DFT results

polar Pca2₁ phase of Hf0.5Zr0.5O2 with 3.12 cat.% Ti, stress-free, one Zr16Hf15TiO64 SQS, monodomain, 1 = long axis, 3 = polarization direction with fluorite as the nonpolar reference by r2SCAN+rVV10 (remark: not checked against measurements) -> elastic constant C11 373 GPa, elastic constant C22 397 GPa, elastic constant C33 385 GPa, elastic constant C23 125 GPa, elastic constant C13 104 GPa, elastic constant C12 141 GPa
wz-GaN:Ca,Zr with 25% Ca and 25% Zr as percentages of all cation sites, zero pressure, one Ga24Ca12Zr12N48 SQS, single-domain state by HSE06 hybrid DFT (remark: not checked against measurements) -> elastic constant C11 214 GPa, elastic constant C12 120 GPa, elastic constant C13 106 GPa, elastic constant C33 154 GPa, elastic constant C44 65 GPa
polar orthorhombic ZrO2 (space group 29) with cation-site Mg at 3.12% and compensating O vacancies on 1.56% of the O sublattice, biaxially strained (+2%) (111) film, one Zr31MgO63 special quasi-random supercell, monodomain state, direction 1 the long axis and direction 3 the polar axis, with P measured from fluorite by r2SCAN meta-GGA (remark: not checked against measurements) -> elastic constant C11 238 GPa, elastic constant C22 354 GPa, elastic constant C33 362 GPa, elastic constant C23 109 GPa, elastic constant C13 60 GPa, elastic constant C12 81 GPa
wurtzite-type Al0.75Sc0.25N substituted with calcium on 6.25% of the cation sites and compensating nitrogen vacancies on 2.08% of the nitrogen sites, zero pressure, one Al33Sc12Ca3N47 SQS, single-domain state by r2SCAN+rVV10 (remark: not checked against measurements) -> elastic constant C11 276 GPa, elastic constant C12 138 GPa, elastic constant C13 113 GPa, elastic constant C33 208 GPa, elastic constant C44 97 GPa
Hf0.5Zr0.5O2, polar orthorhombic phase (Pca21), biaxially strained (+2%) (101) film, one Hf16Zr16O64 special quasi-random supercell, monodomain state, direction 1 the long axis and direction 3 the polar axis, with P measured from fluorite by r2SCAN+rVV10 (remark: not checked against measurements) -> elastic constant C11 328 GPa, elastic constant C22 399 GPa, elastic constant C33 383 GPa, elastic constant C23 119 GPa, elastic constant C13 90 GPa, elastic constant C12 110 GPa
polar orthorhombic Hf0.5Zr0.5O2 (space group 29) with cation-site Al at 6.25% and compensating O vacancies on 1.56% of the O sublattice, biaxially strained (+1%) (001) film, one Hf15Zr15Al2O63 special quasi-random supercell, monodomain state, direction 1 the long axis and direction 3 the polar axis, with P measured from fluorite by r2SCAN+rVV10 (remark: not checked against measurements) -> elastic constant C11 284 GPa, elastic constant C22 378 GPa, elastic constant C33 383 GPa, elastic constant C23 126 GPa, elastic constant C13 89 GPa, elastic constant C12 102 GPa
wz-GaN:Li,Hf with 4.17% Li and 8.33% Hf as percentages of all cation sites, zero pressure, one Ga42Hf4Li2N48 SQS, single-domain state by r2SCAN+rVV10 (remark: not checked against measurements) -> elastic constant C11 321 GPa, elastic constant C12 130 GPa, elastic constant C13 105 GPa, elastic constant C33 336 GPa, elastic constant C44 86 GPa
polar Pca21 ZrO2 containing 12.5 Y atoms per 100 cation sites and 3.12 compensating vacancies per 100 O sites (dopants successively filling adjacent cation sheets normal to [001]), at zero stress, Zr28Y4O62 supercell without domain walls, tensor axes: 1 long axis, 3 along P (P = 0 in fluorite) by r2SCAN+rVV10 (remark: not checked against measurements; the polar phase is strongly distorted) -> elastic constant C11 318 GPa, elastic constant C22 408 GPa, elastic constant C33 402 GPa, elastic constant C23 137 GPa, elastic constant C13 97 GPa, elastic constant C12 131 GPa
cation-codoped polar orthorhombic HfO2 containing Mg (6.25% of cation sites) and Ta (12.5% of cation sites), stress-free, one Hf26Ta4Mg2O64 SQS, monodomain, 1 = long axis, 3 = polarization direction with fluorite as the nonpolar reference by DFT (PBEsol) (remark: not checked against measurements) -> elastic constant C11 355 GPa, elastic constant C22 381 GPa, elastic constant C33 375 GPa, elastic constant C23 123 GPa, elastic constant C13 102 GPa, elastic constant C12 137 GPa
polar orthorhombic (Pca21) HfO2 with Al on 6.25% of the cation sites and compensating vacancies on 1.56% of the O sites, (001) film at -2% biaxial strain, one quasi-random Hf30Al2O63 cell, single domain, axis 1 the long one and 3 along the polarization as counted from fluorite by r2SCAN+rVV10 (remark: not checked against measurements) -> elastic constant C11 424 GPa, elastic constant C22 422 GPa, elastic constant C33 447 GPa, elastic constant C23 158 GPa, elastic constant C13 129 GPa, elastic constant C12 195 GPa
orthorhombic Pca2_1 ZrO2 with Y and Ge on 6.25% and 3.12% of the cation sites and compensating V_O on 1.56% of the O sites, stress-free, one Zr29Y2GeO63 SQS, monodomain, 1 = long axis, 3 = polarization direction with fluorite as the nonpolar reference by r2SCAN meta-GGA (remark: not checked against measurements) -> elastic constant C11 311 GPa, elastic constant C22 375 GPa, elastic constant C33 378 GPa, elastic constant C23 127 GPa, elastic constant C13 102 GPa, elastic constant C12 126 GPa
wurtzite ZnO doped with 8.33% Ca on the cation sites, (0001)-oriented film at +2% biaxial strain, single Zn44Ca4O48 special quasirandom structure, monodomain by DFT (PBEsol) (remark: not checked against measurements) -> elastic constant C11 186 GPa, elastic constant C12 111 GPa, elastic constant C13 98 GPa, elastic constant C33 149 GPa, elastic constant C44 39 GPa
cation-codoped polar orthorhombic Hf0.5Zr0.5O2 containing Ga (12.5% of cation sites) and Nb (12.5% of cation sites), stress-free, one Hf12Zr12Ga4Nb4O64 SQS, monodomain, 1 = long axis, 3 = polarization direction with fluorite as the nonpolar reference by r2SCAN meta-GGA (remark: not checked against measurements; the polar phase is strongly distorted) -> elastic constant C11 171 GPa, elastic constant C22 340 GPa, elastic constant C33 341 GPa, elastic constant C23 111 GPa, elastic constant C13 30 GPa, elastic constant C12 75 GPa
wz-Al0.67Sc0.33N:Ca,Si with 8.33% Ca and 8.33% Si as percentages of all cation sites, zero pressure, one Al24Sc16Si4Ca4N48 SQS, single-domain state by r2SCAN+rVV10 (remark: not checked against measurements) -> elastic constant C11 274 GPa, elastic constant C12 143 GPa, elastic constant C13 126 GPa, elastic constant C33 192 GPa, elastic constant C44 91 GPa
wurtzite GaN with Sc on 33.3% of the cation sites, with the dopants filling whole columns along c, stress-free, Ga32Sc16N48 cell, single domain by DFT-LDA (remark: not checked against measurements) -> elastic constant C11 291 GPa, elastic constant C12 147 GPa, elastic constant C13 128 GPa, elastic constant C33 252 GPa, elastic constant C44 75 GPa
polar orthorhombic (Pca21) Hf0.5Zr0.5O2 with Ti on 25% of the cation sites, stress-free, one quasi-random Hf12Zr12Ti8O64 cell, single domain, axis 1 the long one and 3 along the polarization as counted from fluorite by r2SCAN+rVV10 (remark: not checked against measurements) -> elastic constant C11 210 GPa, elastic constant C22 361 GPa, elastic constant C33 358 GPa, elastic constant C23 100 GPa, elastic constant C13 33 GPa, elastic constant C12 63 GPa